Simulation summary

Within PET-OMAD, quasi-harmonic to first order, on a structure that the potential relaxed and DFT didn't, NbRuSb (space group F-43m) is found to have a thermal expansion coefficient along the c axis at 300 K from a machine-learned potential of 8.0 ppm/K.